Computed values

With rev-vdW-DF2, we obtain for the reaction Al(hfac)* → Al* + hfac* on Ir(111) (hfac: hexafluoroacetylacetonate) a length of the breaking Al-O bond in the transition state of 2.68 Å, a transition-state imaginary-mode wavenumber with immobile slab atoms, sign dropped of 116 cm-1, a net QTAIM charge on the adsorbate in the transition state of 0.20 e and a zero-point energy correction to the forward activation energy of -0.04 eV.

Calculations on gaseous Os(OH)2⁺ (doublet, cation of: dihydroxoosmium) with ωB97X-D3(BJ) (remark: a ground state's spin is unsure) yield a distance from central Os to ligand O of 1.738 Å and an O-Os-O bond angle of 168 °.

Calculations on the gas-phase reaction Ni(CO)3(PH3) → Ni(CO)3 + PH3 with a collision-limit estimate on r2SCAN-D4//PBE0-D3(BJ) (remark: not checked against measurements) yield a log10 of the upper-bound first-order rate constant (s⁻¹) in the high-pressure limit at 200 °C of 5.3, a log10 of the upper-bound first-order rate constant (s⁻¹) in the high-pressure limit at 300 °C of 7.4 and a log10 of the upper-bound first-order rate constant (s⁻¹) in the high-pressure limit at 400 °C of 8.9.

With rev-vdW-DF2, we obtain for an Ru_4 cluster adsorbed on the α-cristobalite SiO₂(101) surface at a coverage of 4.9 single silanols/nm² (lowest form found, unreacted with the surface) (remark: the same calculation in r2SCAN+rVV10 missed its lab check; may include a change of the surface itself; rests on an intact structure that is metastable against reacting with the surface) a binding energy per atom relative to isolated adatoms (positive = bound) of 2.78 eV and a detachment energy of one atom to an isolated adatom of 4.43 eV.

Calculations on OH* → H* + O* on Ni(111) with RPBE//rev-vdW-DF2 (remark: not checked against measurements) yield a surface reaction energy ΔE, each adsorbate in its own cell of -0.18 eV.

With rev-vdW-DF2//r2SCAN+rVV10, we obtain for Ti(OiPr)4 adsorbed on bare α-Al2O3(0001) (coverage 0.73 per nm², intact) (remark: not checked against measurements) an adsorption energy, defined as E(adsorbate/surface) − E(surface) − E(free adsorbate) of -4.74 eV.

With PBEsol, we obtain for the (11-20)-plane 180° domain wall of wz-AlP (the armchair inversion boundary, at +3% biaxial strain across the polar axis) (remark: not checked against measurements) a DW energy of 182.1 mJ/m², a domain-wall motion barrier per unit wall area of 195.4 mJ/m² and a polarisation change across the domain wall of 172.6 μC/cm².

With rev-vdW-DF2, we obtain for dissociation of adsorbed CCCC into 2 adsorbed C2 on Mo(110) (remark: not checked against measurements) a surface reaction energy ΔE, each adsorbate in its own cell of -0.94 eV.